Simulation summary

We ran r²SCAN+rVV10 on a 2D sheet of PSi and found that its VBM depth below vacuum is 6.20 eV. When Pb substituting for Li in MgLi3 [Pm-3m] (1 in 24) is calculated with LDA (remark: doubtful), the ΔE_sub is -1.19 eV. We ran PBEsol on Au substituting for Zn in Zn2SbNi3O8 [R-3m] (1 in 4) (remark: not the ground state) and found that its ΔE_sub is 4.02 eV. When Zn at the Li position in AsCuLi2S4 [I-42m] (1-in-8 replacement) is calculated with r²SCAN+rVV10, the ΔE_sub is 1.42 eV. We ran PBEsol on Al substituting for Si in Fe5Si [P-3m1] (1 in 6) and found that its a is 3.937 Å, its unit cell dimension c is 4.823 Å, its average of the 8 shortest interatomic distances from the doping site is 2.454 Å and its volume change per atom is 0.802 %. When Hf at the Ti position in Heusler AlPd2Ti (1-in-8 replacement) is calculated with LDA (remark: doubtful: it includes the strain energy of another functional's geometry), the ΔE_sub is -0.24 eV. We ran r²SCAN on a (100) slab of Ag5Au4In [C2/m] (thickness t = 14.5 Å) and found that its specific surface energy is 1.06 J/m². When Al at the Mg position (site 1 of 3) in ordered Mg0.625Zn0.375O [R-3m] (with 20% aluminum) is calculated with r²SCAN, the calculated largest eigenvalue gap in the neighborhood of the Fermi level is 1.772 eV and the calculated highest occupied to lowest unoccupied eigenvalue gap is 0.000 eV. When Al12As23Ga9GeIn3 [Cm] is calculated with r²SCAN, the a is 7.003 Å, the unit-cell parameter b is 12.13 Å and the unit cell dimension c is 26.67 Å. When Er at the Sr position in infinite-layer CuO2Sr (1-in-8 replacement) is calculated with HSE06, the density of states within about 0.4 eV of the Fermi energy is 0.152 states/eV per atom, the spin polarization near the Fermi level is -21.26 %, the net spin magnetisation per cell is 4.774 μB and the largest local spin magnetic moment μ_spin is 2.969 μB. When Ca2O8SeW [P2/c] is calculated with HLE17 (remark: doubtful), the effective mass of electrons is 3.67 m_e. When a neutral Ta-site vacancy (site 2 of 3) in Mo4Ta3Ti [P4/mmm] (32 atoms per supercell) is calculated with HSE06, the density of states within about 0.4 eV of the Fermi energy is 0.785 states/eV per atom.